DFT results

Compound & Symmetry & System & Theory & Remark & Result \\
\hline
CaCu$_{4}$Al$_{8}$(100) slab & I4/mmm & terminated by CaAl$_{4}$ over Al & r2SCAN meta-GGA & - & WF 3.95 eV \\
EuCu$_{2}$Sn$_{2}$(100) slab & C2/m & terminated by Sn over Cu & r2SCAN meta-GGA & - & WF 4.54 eV \\
zinc-blende gallium(III) phosphide & F-43m & missing Ga atom & r2SCAN with HSE06 band edges & further charges may be stable & unpaired electron number in the q = +3 state 0.00; unpaired electron number in the q = +1 state 0.00; unpaired electron number in the q = -2 state 1; unpaired electron number in the q = -3 state 0.00 \\
LaRu2B2 & Fddd & (010) surface, ending in B over LaRu2 & r2SCAN meta-GGA & - & WF 3.89 eV \\
TiSn7O16 & Immm & (110) surface, ending in 4 O over 4 Sn, from the bulk band edges & HSE06 hybrid DFT & - & E$_{vac}$ − E$_{CBM}$ 5.87 eV \\
BaCl$_{2}$·H$_{2}$O & Pnma & F substitutional on O, in the growth that favours it most & r2SCAN with HSE06 band edges & - & charge-state +1 formation energy (E$_{F}$ at the VB maximum) -0.47 eV; charge-state -1 formation energy (E$_{F}$ at the VB maximum) 5.31 eV \\
NbVO$_{5}$(101) slab & Pnma & terminated by O over 2 O and V & r2SCAN meta-GGA & - & E$_{surf}$ 0.87 J/m² \\
InPS4 & I-4 & S vacancy, in the growth that favours it most & r2SCAN with HSE06 band edges & further charges may be stable & charge-state +2 formation energy (E$_{F}$ at the VB maximum) -0.26 eV; charge-state +1 formation energy (E$_{F}$ at the VB maximum) 0.70 eV; charge-state 0 formation energy (E$_{F}$ at the VB maximum) 1.48 eV; charge-state -1 formation energy (E$_{F}$ at the VB maximum) 3.86 eV; charge-state -2 formation energy (E$_{F}$ at the VB maximum) 6.43 eV \\
Y0.25Gd1.75O3 & Ia-3 & random alloy & r2SCAN meta-GGA & - & E$_{form}$ -3.74 eV/atom \\
Ca$_{3}$Zn$_{8}$(001) slab & Immm & terminated by Zn over Zn and Ca and, on the other side, terminated by Ca over Zn & r2SCAN meta-GGA & - & surface energy averaged over both terminations 1.06 J/m²; directionally averaged mean tensile surface stress f -0.1 N/m \\
calcium gallogermanate(100) slab & C2 & terminated by O over Ca, from the bulk band edges & HSE06 hybrid DFT & - & E$_{vac}$ − E$_{CBM}$ 3.49 eV \\
Y3CuO6 & P-1 & Cu on Y's site, site 2i at 0.39 0.47 0.73 & r2SCAN with HSE06 band edges & further charges may be stable & unpaired electron number in the q = 0 state 0.00; unpaired electron number in the q = -1 state 1 \\
Hg$_{2}$GeO$_{4}$ & Fddd & H interstitial defect, in equilibrium with the phases into which the crystal would decompose & r2SCAN+rVV10 with HSE06 band edges & - & E$_{form}$ (E$_{F}$ at midgap) 0.04 eV \\
Ga4TiO8 & C2/m & Si on Ga's site, site 4i at 0.46 0 0.29, in the growth that favours it most & r2SCAN with HSE06 band edges & further charges may be stable & E$_{form}$ (E$_{F}$ at midgap) -1.14 eV \\
InAl$_{2}$P$_{3}$ & Cc & C substitutional on P, site 4a at 0.11 0.42 0.37 & r2SCAN with HSE06 band edges & - & acceptor ionization energy (-/0) 0.07 eV; charge-state transition level (-/0) under the CBM 2.25 eV \\
Li$_{2}$Mg$_{2}$(SO$_{4}$)$_{3}$ & Pbcn & F substitutional on O, site 8d at 0.06 0.45 0.64 & r2SCAN with HSE06 band edges & - & unpaired electron number in the q = +1 state 0.00; unpaired electron number in the q = 0 state 1; unpaired electron number in the q = -1 state 0.00 \\